crystal; space group; case; functional; remark; result
tetragonal Ru2Ir9Ni; #123; neutral Ni on the Ru site (Ni_Ru), vs. pure elements, 48 atoms/cell; MS-PBEl; doubtful: it includes the strain energy of another functional's geometry; defect formation energy 0.61 eV
Pb7S4Se3; C2/m; As substituting for Se (site 2 of 2), 1 in 9; DFT-HSE06; doubtful: the k-mesh, or the interpolation on it, may be too coarse; calculated widest band gap in the vicinity of the Fermi level 0.656 eV
tetragonal Ba2Nb5O9; #123; Sc dopant on a Ba site (Sc_Ba), 1/4 substitution; DFT-PBEsol; -; substitutional energy 2.43 eV
trigonal MgY2S3; #164; neutral interstitial Y (Y_i), vs. pure elements, 24 atoms/cell; SCAN; doubtful: it includes the strain energy of another functional's geometry; defect formation energy 4.65 eV
Mg8LaSb6; R-3; As substituting for Sb, 1 in 12; r²SCAN+SOC; doubtful: it includes the strain energy of another functional's geometry; substitutional energy -0.49 eV
monoclinic Li5CuO4; #12; -; DFT-HSE06; -; atomic volume 9.4 Å³ per atom
orthorhombic Ta4Nb3WIr2; #38; -; DFT-r2SCAN; -; "N(E) within ~0.4 eV of EF 0.585 states/eV per atom; mixing energy relative to Ta2W2Ir and Ta2Nb2Ir in the I4/mmm structure -19.22 meV atom⁻¹"
VRu3Si2; P4/mmm; neutral Ru-on-Si antisite, 24-atom cell, from the pure elements; PET-OMat-S (machine-learned potential); -; defect formation energy 2.55 eV
Ga8P3As3Sb2; Amm2; Cd substituting for Ga (next to 4 As), 1 in 16; DFT-HSE06; -; "calculated widest band gap in the vicinity of the Fermi level 0.883 eV; calculated E_gap (HOMO-LUMO) 0.000 eV"
monoclinic Mg3SeTe2(010) slab; #9; d_slab = 20.0 Å; DFT-HSE06; -; calculated lowest direct band-gap energy E_dir 3.221 eV
monoclinic Au4In3SnSb4; #8; neutral vacant In site (Va_In) (next to 4 Au, 3 Sb and 3 Sn), calculated in a cell of 36 atoms; DFT-PBEsol; -; N(E) within ~0.4 eV of EF 0.375 states/eV per atom
monoclinic MgTeO4; #13; -; DFT-PBEsol; -; calculated band-gap energy 1.62 eV
monoclinic Ba2GeAs2; #14; In dopant on a Ge site (In_Ge), 1/8 substitution; DFT-HSE06; doubtful; calculated widest band gap in the vicinity of the Fermi level 0.432 eV
rhombohedral CaMgAu4In2(11-20) slab; #166; d_slab = 9.5 Å; DFT-r2SCAN; -; N(E) within ~0.2 eV of EF 0.338 states/eV per atom
tetragonal Sr5AgZn4(101) slab; #123; d_slab = 7.5 Å; DFT-PBEsol; -; N(E) within ~0.2 eV of EF 0.838 states/eV per atom
Zr5Pb3; P63/mcm; -; DFT-HSE06; -; N(E) within ~0.4 eV of EF 0.471 states/eV per atom
hexagonal CrN2; #187; -; DFT-PBEsol; -; atomic volume 7.7 Å³ per atom
RbMgSbBr6; P312; (11-20) surface, 7.1 Å film; HSEsol; -; calculated lowest direct band-gap energy E_dir 4.176 eV
tetragonal Ba2CuGa3Al4; #115; neutral vacant Ga site (Va_Ga) (5-fold site), calculated in a cell of 30 atoms; DFT-r2SCAN; -; "mean outward displacement of first-shell atoms from the defect site 0.120 Å; maximum host-atom displacement 0.561 Å"
Cs2Li3Br5; C2/m; Te substituting for Br (4-fold site), 1 in 15; r²SCAN+D3(BJ); -; "cell spin magnetic moment 1 μ_B; highest spin magnetic moment among all atomic sites 0.334 μ_B"
orthorhombic CsKZnSn; #38; neutral Cs on the K site (Cs_K), vs. pure elements, 32 atoms/cell; DFT-r2SCAN; -; defect formation energy -0.14 eV
trigonal MgZnS2(11-20) slab; #156; d_slab = 9.7 Å; r²SCAN+rVV10; -; ionization potential 6.50 eV
trigonal Nb2W2CN3; #156; Ti dopant on a Nb site (Ti_Nb) (site 1 of 4), 25% Ti-doped; DFT-HSE06; -; N(E) within ~0.4 eV of EF 0.154 states/eV per atom
tetragonal MgY2Rh; #123; Cu dopant on a Mg site (Cu_Mg), 1/8 substitution; DFT-HSE06; -; N(E) within ~0.4 eV of EF 0.578 states/eV per atom
tetragonal EuZn11; #141; -; DFT-PBEsol; -; "a-axis length 10.44 Å; unit-cell edge length c 6.731 Å"
monoclinic Mg2CdZnSe4(010) slab; #8; d_slab = 10.4 Å; DFT-HSE06; -; calculated band-gap energy 3.06 eV
hexagonal PtAu15; #187; Zn dopant on an Au site (Zn_Au) (site 2 of 5), 2.22% Zn-doped; DFT-PBEsol; -; N(E) within ~0.4 eV of EF 0.314 states/eV per atom
Cu4Zn2SiGeSe8; Amm2; -; DFT-r2SCAN; doubtful: the gap is so narrow that the bands may be inverted; electron band mass 0.08 m_0
rhombohedral Cd3Zn2SSe4(11-20) slab; #160; d_slab = 6.2 Å; DFT-HSE06; -; "mean NN distance 2.479 Å; film thickness measured between the outermost atomic centers 4.728 Å; shortest interatomic distance 2.393 Å"
orthorhombic Ca2AgN; #63; -; vdW-DF3-opt2; doubtful: it includes the strain energy of another functional's geometry; heat of formation -0.77 eV per atom
Sc2ZrZn; -; (110) film, about 9 Å thick (on the ordered crystal's own axes), with Al for the outermost Sc; DFT-HSE06; -; calculated band-gap energy 0.00 eV
cubic IrPdCuGa(110) slab; #216; d_slab = 10.6 Å; optB88-vdW; doubtful: it includes the strain energy of another functional's geometry; surface energy σ 1.69 J/m²